Calculated properties

We ran HISS on vacant O site near the boundary between non-crystalline Y2O3 and non-crystalline SiO2 (d = 0.2 Å from interface 1 into a-SiO2, first shell 2 Si / 1 Y) (remark: one site in one model; shallow levels aren't counted) and found that its thermodynamically stable charge state with EF at the valence band maximum of amorphous Y2O3 is 2 e and its thermodynamically stable charge state for EF at the a-Y2O3 CBM is 0.00 e.